Simulation summary

[RPBE] single adatom of Cu on Co(0001) with one quarter of its top-layer sites taken by Pb (remark: the added element's arrangement is assumed): closest Co separation at the diffusion saddle point (lowest-barrier hop) = 2.34 Å, adatom height at the transition state of the easiest hop, relative to the clean surface's outermost atom = 0.98 Å, Bader charge at the saddle point for the most favorable hop = 0.00 e, abs(m_s) of the adatom from Hirshfeld partitioning, saddle point of the lowest-barrier hop = 0.04 μB
[ωB97X-D3(BJ)] gaseous SiH(NHMe)⁺, doublet, cation of: hydrido(methylamido)silicon: ZPVE = 1.710 eV, lowest vibrational frequency in the harmonic approximation = 188 cm^-1, maximum harmonic wavenumber ν̃_max = 3571 cm^-1